DFT results

We ran GFN1-xTB (tight binding) on Al5P3As2 in No. 5 (remark: without LO-TO splitting) and found that its highest phonon wavenumber at q = 0 (without LO–TO splitting) is 406 cm-1.
When Ir2RuTi in No. 123 is calculated with MACE-MPA-0 (machine-learned potential) (remark: without LO-TO splitting), the highest phonon wavenumber at q = 0 (without LO–TO splitting) is 194 cm-1.
When MnSc6GeN in No. 216 is calculated with PET-OMat-S (machine-learned potential) (remark: without LO-TO splitting), the highest phonon wavenumber at q = 0 (without LO–TO splitting) is 484 cm-1.
We ran GFN1-xTB (tight binding) on Mo3S3Se2Te in No. 156 (remark: doubtful: it relaxed to a cell whose proportions differ from the given one's by over 8%; without LO-TO splitting) and found that its highest phonon wavenumber at q = 0 (without LO–TO splitting) is 381 cm-1.
We ran PET-MAD-S 1.6 (machine-learned potential) on Ti4GeC2Se in No. 187 (remark: without LO-TO splitting) and found that its highest phonon wavenumber at q = 0 (without LO–TO splitting) is 575 cm-1.
We ran MACE-MPA-0 (machine-learned potential) on Ni5Nb in No. 12 (remark: without LO-TO splitting) and found that its highest phonon wavenumber at q = 0 (without LO–TO splitting) is 237 cm-1.
We ran PBEsol on Ba6NiMn in P-31c (remark: not the ground state; without LO-TO splitting) and found that its highest phonon wavenumber at q = 0 (without LO–TO splitting) is 118 cm-1.
We ran PET-OMat-S (machine-learned potential) on V2CrTi in P4/mmm (remark: without LO-TO splitting) and found that its highest phonon wavenumber at q = 0 (without LO–TO splitting) is 275 cm-1.
When Mo13Ti3 in No. 38 is calculated with MACE-MPA-0 (machine-learned potential) (remark: without LO-TO splitting), the highest phonon wavenumber at q = 0 (without LO–TO splitting) is 277 cm-1.
We ran SevenNet-0 (machine-learned potential) on TaW6Co in P4/mmm (remark: without LO-TO splitting) and found that its highest phonon wavenumber at q = 0 (without LO–TO splitting) is 164 cm-1.
When InTaNi2 in P4/mmm is calculated with PET-OMat-S (machine-learned potential) (remark: without LO-TO splitting), the highest phonon wavenumber at q = 0 (without LO–TO splitting) is 210 cm-1.
When AgW3 in Fm-3m is calculated with PET-OMat-S (machine-learned potential) (remark: without LO-TO splitting), the highest phonon wavenumber at q = 0 (without LO–TO splitting) is 178 cm-1.
When Mg4Pb6Se4TeS5 in No. 6 is calculated with PET-MAD-S 1.6 (machine-learned potential) (remark: without LO-TO splitting), the highest phonon wavenumber at q = 0 (without LO–TO splitting) is 311 cm-1.
When Ga2HgZnBa in No. 44 is calculated with PBEsol (remark: without LO-TO splitting), the highest phonon wavenumber at q = 0 (without LO–TO splitting) is 179 cm-1.
We ran PET-OMAD-S (machine-learned potential) on GaCu2Sr2Ge3 in No. 38 (remark: without LO-TO splitting) and found that its highest phonon wavenumber at q = 0 (without LO–TO splitting) is 219 cm-1.
We ran MACE-MPA-0 (machine-learned potential) on Pt6WCr in No. 187 (remark: without LO-TO splitting) and found that its highest phonon wavenumber at q = 0 (without LO–TO splitting) is 180 cm-1.
When MnCuCoAl in F-43m is calculated with PBEsol (remark: without LO-TO splitting), the highest phonon wavenumber at q = 0 (without LO–TO splitting) is 319 cm-1.
We ran PBEsol on AlFe4Hf3 in No. 166 (remark: without LO-TO splitting) and found that its highest phonon wavenumber at q = 0 (without LO–TO splitting) is 298 cm-1.
When ScTa2Mg2 in No. 139 is calculated with PBEsol (remark: without LO-TO splitting), the highest phonon wavenumber at q = 0 (without LO–TO splitting) is 245 cm-1.
When BiInAgCo in No. 31 is calculated with PET-OMat-S (machine-learned potential) (remark: without LO-TO splitting), the highest phonon wavenumber at q = 0 (without LO–TO splitting) is 190 cm-1.
When Cd2Mg2S3Se in No. 35 is calculated with PBEsol (remark: without LO-TO splitting), the highest phonon wavenumber at q = 0 (without LO–TO splitting) is 337 cm-1.
When Si3Sb4 in P-43m is calculated with PBEsol (remark: without LO-TO splitting), the highest phonon wavenumber at q = 0 (without LO–TO splitting) is 353 cm-1.
When WTiN in No. 129 is calculated with HSE06 (remark: without LO-TO splitting), the highest phonon wavenumber at q = 0 (without LO–TO splitting) is 665 cm-1.
We ran EAM (force field) on Cu5Ni2 in No. 166 (remark: without LO-TO splitting) and found that its highest phonon wavenumber at q = 0 (without LO–TO splitting) is 296 cm-1.